{"compound": "CrPSe3S", "space_group": "#12", "method": "r²SCAN+rVV10", "calculated smallest direct gap [eV]": 0.64}